Computed values

With LDA (VWN), we obtain for monoclinic Mo₃Ta₂V₂ (C2/m, #12) an electronic density of states near the Fermi level (within about 0.2 eV) of 0.771 states/eV per atom.
With DFT (LDA), we obtain for monoclinic Hg₃Pd₄Ta₂ (C2/m, #12) an electronic density of states near the Fermi level (within about 0.2 eV) of 0.614 states/eV per atom.
With vdW-DF, we obtain for tetragonal Cu₅GaZn₂ (I4/mmm, #139) (under uniaxial strain of +3.6% in the [110] direction, other dimensions fixed) an electronic density of states near the Fermi level (within about 0.2 eV) of 0.280 states/eV per atom.
With SCAN+rVV10, we obtain for monoclinic FeP₂Pt (P2₁/m, #11) an electronic density of states near the Fermi level (within about 0.2 eV) of 0.325 states/eV per atom, a spin polarisation in the vicinity of the Fermi level of 52.98 % and a maximum spin magnetic moment on a single atom of 0.461 μB.
Calculations on orthorhombic Fe₇Ni (Cmmm, #65) (+3.6% biaxial strain parallel to (001)) with DFT-r2SCAN yield an electronic density of states near the Fermi level (within about 0.2 eV) of 0.693 states/eV per atom, a spin polarisation in the vicinity of the Fermi level of -59.57 % and a maximum spin magnetic moment on a single atom of 2.787 μB.
Calculations on trigonal Nb₅Ti₄ (P3̄m1, #164) with DFT-r2SCAN yield an electronic density of states near the Fermi level (within about 0.2 eV) of 1.809 states/eV per atom.
Calculations on CoAg (R-3m) (+1.6% biaxial strain in the (0001) plane) with DFT (LDA) yield an electronic density of states near the Fermi level (within about 0.2 eV) of 1.227 states/eV per atom, an average vF of 3.063 10⁵ m/s, a spin polarisation in the vicinity of the Fermi level of -75.17 %, a maximum spin magnetic moment on a single atom of 1.684 μB, a MCA energy (positive for easy-axis anisotropy) of -0.080 meV per atom and a Ku of -0.956 MJ/m³.
With DFT (LDA), we obtain for rhombohedral Fe₆Si (R3̄m, #166) (magnetic ordering: ferromagnetic) an electronic density of states near the Fermi level (within about 0.2 eV) of 0.899 states/eV per atom, a spin polarisation in the vicinity of the Fermi level of 7.12 % and a maximum spin magnetic moment on a single atom of 2.344 μB.
Calculations on trigonal CeMgNi₂P₂ (P3̄m1, #164) with DFT-r2SCAN yield an electronic density of states near the Fermi level (within about 0.2 eV) of 0.539 states/eV per atom, a G_VRH of 52.33 GPa, a Hill-averaged Young's modulus of 134.4 GPa, an elastic modulus C11 of 252.5 GPa, an elastic modulus C12 of 105.8 GPa and an elastic modulus C13 of 73.52 GPa.
Calculations on Ru2Al3 (I4/mmm) (at 5 GPa) with DFT-HSE06 yield an electronic density of states near the Fermi level (within about 0.2 eV) of 0.182 states/eV per atom.
Calculations on Au2SbSe (R-3m) with MS-B86bl yield an electronic density of states near the Fermi level (within about 0.2 eV) of 0.431 states/eV per atom and an average vF of 8.518 10⁵ m/s.
Calculations on triclinic B₃CCo₂Gd₂ (P1, #1) with HSEsol yield an electronic density of states near the Fermi level (within about 0.2 eV) of 0.272 states/eV per atom, a spin polarisation in the vicinity of the Fermi level of 4.28 % and a maximum spin magnetic moment on a single atom of 7.025 μB.
Calculations on tetragonal BaBi₂Zn₂ (I4/mmm, #139) (ε_[110] = +0.5%, uniaxial) with BEEF-vdW yield an electronic density of states near the Fermi level (within about 0.2 eV) of 0.275 states/eV per atom.
With N12, we obtain for orthorhombic Mg₃OSi (Imma, #74) an electronic density of states near the Fermi level (within about 0.2 eV) of 0.059 states/eV per atom.
With r2SCAN+SOC, we obtain for Ti2Co3NiSiGe3 (P1) (+2% uniaxial strain along [100], other dimensions held) an electronic density of states near the Fermi level (within about 0.2 eV) of 0.728 states/eV per atom.
Calculations on hexagonal Ir₂Mo (P6/mmm, #191) with rMGGAC yield an electronic density of states near the Fermi level (within about 0.2 eV) of 0.991 states/eV per atom and an average vF of 5.084 10⁵ m/s.
With DFT-r2SCAN, we obtain for hexagonal AuCdLa₂Si₂ (P6̄m2, #187) (in the La₂AuZnSi₂ lattice) an electronic density of states near the Fermi level (within about 0.2 eV) of 0.700 states/eV per atom.
With DFT-r2SCAN, we obtain for tetragonal Bi₂GeHg (I4̄2d, #122) (ε_[110] = -1.6%, uniaxial) an electronic density of states near the Fermi level (within about 0.2 eV) of 0.148 states/eV per atom, an elastic strain energy of 1.206 meV per atom and a uniaxial stress (tension positive) of -0.650 GPa.
With r2SCAN+rVV10, we obtain for orthorhombic CrIrTe (Cmcm, #63) an electronic density of states near the Fermi level (within about 0.2 eV) of 0.354 states/eV per atom.
With DFT-r2SCAN, we obtain for trigonal Fe₂In₃ (P3̄m1, #164) (-1% biaxial strain parallel to (0001)) an electronic density of states near the Fermi level (within about 0.2 eV) of 0.330 states/eV per atom, a spin polarisation in the vicinity of the Fermi level of -33.69 %, a maximum spin magnetic moment on a single atom of 2.684 μB, an elastic strain energy of 2.390 meV per atom and an average in-plane normal stress (+ tensile, − compressive) of -2.009 GPa.
With mBEEF, we obtain for Ti2Se (P63/mmc) an electronic density of states near the Fermi level (within about 0.2 eV) of 0.695 states/eV per atom.
Calculations on trigonal S₂TaTe₂Zr (P3m1, #156) (ε_[11̄00] = -3.6%, uniaxial) with DFT-r2SCAN yield an electronic density of states near the Fermi level (within about 0.2 eV) of 0.533 states/eV per atom.
Calculations on tetragonal Ca₂Ni₂O₅ (P4/mmm, #123) ((110) in-plane biaxial strain of +3.6%, no out-of-plane cell relaxation) with DFT-PBEsol yield an electronic density of states near the Fermi level (within about 0.2 eV) of 0.629 states/eV per atom, an elastic strain energy of 28.04 meV per atom and an average in-plane normal stress (+ tensile, − compressive) of 10.55 GPa.
Calculations on Pd2Se (P63/mmc) (on the lattice of Pd2Te) with M11-L yield an electronic density of states near the Fermi level (within about 0.2 eV) of 0.693 states/eV per atom.